Simulation summary

[rev-vdW-DF2] Si/Ti-terminated Ti₅Si₃(0001) with one outermost Si atom replaced by Ni: vertical position of Ni above the clean surface's outermost atoms = -0.27 Å, distance of Ni from the ideal lattice position = 0.27 Å, nearest Ni–Ti separation = 2.38 Å, nearest Ni–Si separation = 2.83 Å, q_Bader(Ni) = -1.21 e, max. host atom displacement = 0.25 Å